[HSE06 on r2SCAN+rVV10 geometries] antipolar orthorhombic (Pbca) ZrO2 with V on 12.5% of the cation sites and N on 6.25% of the anion sites, stress-free, one quasi-random Zr28V4O60N4 cell (remark: not checked against measurements; the polar phase is strongly distorted; a more distorted form of the stress-free polar phase is lower): HOMO energy relative to the polar Pca2_1 phase, anion-aligned = -0.13 eV, conduction-band-minimum shift from the polar Pca21 phase's value, anion-aligned = -0.18 eV
[HSE06 on r2SCAN+rVV10 geometries] vacancy-compensated Ca-doped Hf0.25Zr0.75O2 in the antipolar Pbca structure, 3.12% Ca on cation sites, 1.56% V_O on O sites, stress-free, one quasi-random Zr24Hf7CaO63 cell (remark: not checked against measurements): HOMO energy relative to the polar Pca2_1 phase, anion-aligned = -0.11 eV, conduction-band-minimum shift from the polar Pca21 phase's value, anion-aligned = 0.08 eV
[HSE06 on r2SCAN+rVV10 geometries] Hf0.75Zr0.25O2:Y (12.5 cat%) in the monoclinic P21/c phase with compensating V_O on 3.12% of sites, stress-free, one quasi-random Hf21Zr7Y4O62 cell (remark: not checked against measurements): HOMO energy relative to the polar Pca2_1 phase, anion-aligned = -0.02 eV, conduction-band-minimum shift from the polar Pca21 phase's value, anion-aligned = -0.27 eV
[HSE06 on r2SCAN+rVV10 geometries] P21/c HfO2 with 9.38% of the cations replaced by Al and 9.38% by V, stress-free, one quasi-random Hf26Al3V3O64 cell (remark: not checked against measurements): HOMO energy relative to the polar Pca2_1 phase, anion-aligned = 0.10 eV, conduction-band-minimum shift from the polar Pca21 phase's value, anion-aligned = 0.38 eV
[HSE06 on r2SCAN+rVV10 geometries] tetragonal (P42/nmc) HfO2 with Gd on 12.5% of the cation sites and F on 6.25% of the anion sites, stress-free, one quasi-random Hf28Gd4O60F4 cell (remark: not checked against measurements; the tetragonal cell is distorted, and is tetragonal only on average; 4f levels left out): HOMO energy relative to the polar Pca2_1 phase, anion-aligned = -0.12 eV, conduction-band-minimum shift from the polar Pca21 phase's value, anion-aligned = 0.01 eV
[HSE06 on r2SCAN+rVV10 geometries] P42/nmc-phase HfO2 with 12.5% Al and 6.25% Si cation substitution, compensated by vacancies on 3.12% of the O sites, stress-free, one quasi-random Hf26Al4Si2O62 cell (remark: not checked against measurements; the tetragonal cell is distorted, and is tetragonal only on average): HOMO energy relative to the polar Pca2_1 phase, anion-aligned = -0.01 eV, conduction-band-minimum shift from the polar Pca21 phase's value, anion-aligned = 0.38 eV
[HSE06 on r2SCAN+rVV10 geometries] (Si, Ce)-codoped t-ZrO2 (P42/nmc) with dopants on 3.12% and 3.12% of cation sites, respectively, stress-free, one quasi-random Zr30SiCeO64 cell (remark: not checked against measurements): HOMO energy relative to the polar Pca2_1 phase, anion-aligned = -0.16 eV, conduction-band-minimum shift from the polar Pca21 phase's value, anion-aligned = 0.06 eV
[HSE06 on r2SCAN+rVV10 geometries] tetragonal (P42/nmc) HfO2 with Y on 6.25% of the cation sites and W on 3.12% of the cation sites, stress-free, one quasi-random Hf29Y2WO64 cell (remark: not checked against measurements): HOMO energy relative to the polar Pca2_1 phase, anion-aligned = -0.13 eV, conduction-band-minimum shift from the polar Pca21 phase's value, anion-aligned = 0.30 eV